HSE run on m-HfO2, interstitial Co atom (Co_{i}), charge 0, spin 1/2, about C1 symmetry, nucleus: O with 1 Co at 2.01 Å and 3 Hf at 2.12 to 2.16 Å, 2.01 Å from the atom with the most spin finished: smallest-magnitude principal value of the ¹⁷O hyperfine tensor = -10.2 MHz, intermediate-magnitude principal value of the ¹⁷O hyperfine tensor = -11.5 MHz, ¹⁷O principal hyperfine coupling constant (largest in magnitude) = -24.3 MHz, core-polarisation term of the isotropic ¹⁷O HFCC = 2.55 MHz